First-principles data

PBE+D3(BJ) predicts that a two-dimensional structure of Td-tungsten telluride (1 layer) has an energy of cleavage of 0.58 J/m^2.
SevenNet-0+D3(BJ) (machine-learned potential) predicts that a neutral Te vacancy in InTe in P63/mmc (32-atom cell, Te-rich) has a ΔEf of 1.65 eV.
PET-OMat-S (machine-learned potential) predicts that AgAlSeTe in Cc (remark: without LO-TO splitting) has a highest phonon wavenumber at q = 0 (without LO–TO splitting) of 333 cm⁻¹.
DFT-PBEsol gives the point defect V_In⁰ (site 1 of 3) in ordered In0.75Ga0.25N in P3m1 (32-atom cell, from the pure elements) (remark: doubtful: it includes the strain energy of another functional's geometry) a ΔEf of 6.19 eV.